Calculated properties

## WIrO4 (space group Cmmm), (010) surface, 10.0 Å film
GGA-PBEsol results
surface energy per unit area: 1.1 J m-2

## monoclinic ordered Mg0.25Cd0.75S0.5Se0.5(010) (space group Cm, monoclinic), 4.2 Å thick layer
PET-MAD-S 1.6 (machine-learned potential) results
surface energy per unit area: 0.4 J m-2

## hcp cadmium metal(0001) (space group P6_3/mmc, hexagonal), 10.6 Å thick layer
PET-MAD-S 1.6 (machine-learned potential) results
surface energy per unit area: 0.4 J m-2
experimental value: Cd (phase not stated): mean surface energy 0.675 J/m² (563 to 573 K)

## Ni2GeSi (space group Pmc21), (010) surface, 11.5 Å film
GGA-PBE results
surface energy per unit area: 1.9 J m-2

## orthorhombic ordered Hf0.5Ti0.5NiSn(110) (space group Pmn2_1, orthorhombic), 7.6 Å thick layer
GGA-PBE results
surface energy per unit area: 2.0 J m-2

## monoclinic Sc3In2AlN6(100) (space group C2/m, monoclinic), 14.3 Å thick layer
GGA-PBEsol results
surface energy per unit area: 2.0 J m-2

## ThSi2 (space group I41/amd), (110) surface, 7.2 Å film
r²SCAN results
surface energy per unit area: 1.0 J m-2

## hexagonal HfMoN2(11-20) (space group P-6m2, hexagonal), 7.2 Å thick layer
GGA-PBE results
remark: doubtful: it includes the strain energy of another functional's geometry
surface energy per unit area: 1.1 J m-2

## chalcopyrite copper indium selenide(110), 8.3 Å thick layer
PBE+D3(BJ)+U results
remark: doubtful: it includes the strain energy of another functional's geometry
surface energy per unit area: 0.6 J m-2

## trigonal Hf2TiN3(10-10) (space group P-3m1, trigonal), 8.1 Å thick layer
GGA-PBE results
remark: doubtful: it includes the strain energy of another functional's geometry
surface energy per unit area: 2.7 J m-2

## zinc-blende magnesium selenide(110) (space group F-43m, cubic), 6.3 Å thick layer
SevenNet-0+D3(BJ) (machine-learned potential) results
surface energy per unit area: 0.7 J m-2

## cubic VNiSi(110) (space group F-43m, cubic), 7.8 Å thick layer
GGA-PBE results
surface energy per unit area: 1.9 J m-2

## α-elemental gallium(010), 11.6 Å thick layer
r²SCAN+D3(BJ) results
remark: doubtful: it includes the strain energy of another functional's geometry
surface energy per unit area: 1.3 J m-2
experimental value: Ga (Cmce): mean surface energy 0.77 J/m² (293 K)

## GaSb (gallium(III) antimonide), (110) surface, 6.5 Å thick layer
MACE-MPA-0 (machine-learned potential) results
surface energy per unit area: 0.4 J m-2

## trigonal Cd2AsBr(11-20) (space group P3m1, trigonal), 8.3 Å thick layer
MACE-MPA-0 (machine-learned potential) results
surface energy per unit area: 0.2 J m-2

## trigonal Mg2CdO3(10-10) (space group P-3m1, trigonal), 8.1 Å thick layer
r²SCAN results
surface energy per unit area: 2.6 J m-2

## trigonal TaWC(11-20) (space group P3m1, trigonal), 4.6 Å thick layer
r²SCAN+rVV10 results
surface energy per unit area: 3.9 J m-2

## LiAgF4 (space group P21/c), (001) surface, 8.1 Å film
rev-vdW-DF2 results
remark: doubtful: it includes the strain energy of another functional's geometry
surface energy per unit area: 0.3 J m-2

## AlAs (aluminium arsenide), (110) surface, 22.3 Å thick layer
PET-OMat-S (machine-learned potential) results
surface energy per unit area: 0.7 J m-2

## rhombohedral CeTiS2(11-20) (space group R-3m, rhombohedral), 3.7 Å thick layer
GGA-PBEsol results
surface energy per unit area: 1.1 J m-2

## monoclinic TeSe(100) (space group C2, monoclinic), 22.3 Å thick layer
GGA-PBEsol results
surface energy per unit area: 0.5 J m-2

## NaTl-type LiCd(111), 11.6 Å thick layer
GGA-PBEsol results
remark: doubtful: it includes the strain energy of another functional's geometry
surface energy per unit area: 0.7 J m-2

## Sc2Ni2Sn (space group P4/mbm), (100) surface, 7.1 Å film
GGA-PBE results
surface energy per unit area: 1.4 J m-2

## tetragonal ordered Hf0.5Ti0.5N(110) (space group P4/mmm, tetragonal), 8.8 Å thick layer
MACE-MPA-0 (machine-learned potential) results
surface energy per unit area: 1.3 J m-2

## tetragonal TaSiAs(100) (space group P4/nmm, tetragonal), 8.7 Å thick layer
LDA results
remark: doubtful: it includes the strain energy of another functional's geometry
surface energy per unit area: 2.2 J m-2

## rhombohedral CoNiSi4(11-20) (space group R-3m, rhombohedral), 7.5 Å thick layer
GGA-PBE results
remark: doubtful: it includes the strain energy of another functional's geometry
surface energy per unit area: 1.5 J m-2

## orthorhombic ordered Sn0.5Ge0.5O2(100) (space group Cmmm, orthorhombic), 16.3 Å thick layer
r²SCAN results
remark: doubtful: it includes the strain energy of another functional's geometry
surface energy per unit area: 1.4 J m-2

## trigonal ordered Cd0.5Zn0.5Se(11-20) (space group P3m1, trigonal), 4.2 Å thick layer
PET-OMAD-S (machine-learned potential) results
surface energy per unit area: 0.3 J m-2

## WMo2Si6 (space group Immm), (001) surface, 4.8 Å film
MACE-MPA-0 (machine-learned potential) results
surface energy per unit area: 2.4 J m-2

## orthorhombic Lu2InAl2As(010) (space group Amm2, orthorhombic), 8.4 Å thick layer
PBE+D3 results
remark: doubtful: it includes the strain energy of another functional's geometry
surface energy per unit area: 0.9 J m-2

## rock-salt ZrC (space group Fm-3m), (001) surface, 4.7 Å film
LDA results
remark: doubtful: it includes the strain energy of another functional's geometry
surface energy per unit area: 2.0 J m-2
experimental value: ZrC (Fm-3m): mean surface energy 0.9 J/m²

## FeB-type titanium monosilicide(001) (space group Pnma, orthorhombic), 10.0 Å thick layer
AM05 results
remark: doubtful: it includes the strain energy of another functional's geometry
surface energy per unit area: 2.8 J m-2